First-principles data

* H₂OZn₂ [I4̄m2]: r2SCAN meta-GGA bulk modulus B0 25 GPa